Q: What does r²SCAN-D4/SMD//B3LYP-D4 give for the aqueous cleavage of the Si-F bond of SiF3-F by HO2⁻ (keeping its O-O bond) (3 further explicit waters, etchant at 1 mol/L, associative path) (remark: this method missed its lab check; no saddle was found, so a constrained structure stands in for it)?
A: The ΔG_TS1 relative to the sum of the isolated reactants (Si–O bond making, T = 25 °C) is 18.2 kJ mol⁻¹.

Task: estimate the HSE06 on r²SCAN geometries result for an O atom (bonded to 1 In, 1 Ga and 2 Zn at 1.84 to 2.27 Å) in amorphous InGaZnO_x (In/Ga/Zn molar ratio 2/2/1) (defect-free, quenched sample 4) (remark: such values missed their lab check; a learned potential made the glass).
Answer: ¹⁷O QCC (C_Q) 2.20 MHz